Computed values

crystal; symmetry; system; theory; remark; density of states within about 0.2 eV of the Fermi level [states/eV per atom]
Al2CuNi; R3m, rhombohedral; (11-20) face, 5.5 Å film; LDA; doubtful; 0.701
Bi2Mg6Rh; P-62m, hexagonal; -; optB88-vdW; doubtful; 0.291